Simulation summary

| Compound | System | Method | Remark | Energy relative to the wurtzite phase [meV per formula unit] |
|---|---|---|---|---|
| planar-constrained hexagonal h-GaN with 29.2% of the cations replaced by Sc | σ = 0, single SQS configuration, Ga<sub>34</sub>Sc<sub>14</sub>N<sub>48</sub> | r2SCAN+rVV10 | not checked against measurements | 234.9 |
| layered hexagonal (held flat) GaN with La on 33.3% of the cation sites | stress-free, one quasi-random Ga32La16N48 cell | DFT (LDA) | not checked against measurements | 293.7 |